Simulation summary

Crystal  System  Functional  Remark  IP − IP_bare (each from the bulk valence band edge and averaged over both faces) [eV]
a free-standing (001) film of 6 cation layers cut from tetragonal (P42/nmc) ZrO2  indexed on a 3.6 × 3.6 × 5.2 Å cell, with 2 HF taken up on each face per 26 Å² cell  r2SCAN+rVV10  not checked against measurements; the bare film is only metastable; it may have no barrier to the lower form; sensitive to the arrangement of H; only metastable  -0.06
free-standing rock-salt (Fm-3m) GaN(110) slab with 10 cation layers  2×2 cell, with 5 H2O taken up on each face per 50 Å² cell  one-shot HSE06 on r2SCAN+rVV10 orbitals and geometries  not checked against measurements; the bare film is only metastable; sensitive to the arrangement of H  -1.79
freestanding (010)-oriented HfO₂ thin film 4 cation layers thick, cut from the ferroelectric orthorhombic Pca2_1 phase  polar axis c, with 2 H2O taken up on each face per 26 Å² cell  HSE06 on r2SCAN+rVV10 geometries  not checked against measurements; the bare film is only metastable; sensitive to the arrangement of H  -0.55
free-standing fluorite (Fm-3m) CeO₂(111) slab with 5 cation layers  with 5 HF taken up on each face per 51 Å² cell  one-shot HSE06 on r2SCAN+rVV10 orbitals and geometries  not checked against measurements; some molecules are loosely bound and turn easily; sensitive to the arrangement of H  1.38
a free-standing (110) film of 10 cation layers cut from zinc blende (F-43m) ZnO  indexed on a 4.5 × 4.5 × 4.5 Å cell, 2×2 cell, with 6 H2O taken up on each face per 58 Å² cell  one-shot HSE06 on r2SCAN+rVV10 orbitals and geometries  not checked against measurements; sensitive to the arrangement of H  -0.99
freestanding (011)-oriented Hf₀.₅Zr₀.₅O₂ thin film 8 cation layers thick, cut from the ferroelectric orthorhombic Pca2_1 phase  polar axis c, Hf and Zr in alternate planes, 1×2 cell, with 3 × (OH⁻ added on the positive face and H⁺ added on the negative face) per 75 Å² cell  one-shot HSE06 on r2SCAN+rVV10 orbitals and geometries  not checked against measurements; the bare film is only metastable; it may have no barrier to the lower form; sensitive to the arrangement of H; only metastable  0.38